Calculated properties

crystal; system; method; d(N–N) at the defect [angstrom]; d_min(Si–N) at the defect [angstrom]
hexagonal GaN; Si–N complex (Si_Ga–N_i), charge 0, Cs symmetry; HSE06 at r2SCAN's lattice; 1.432; 1.661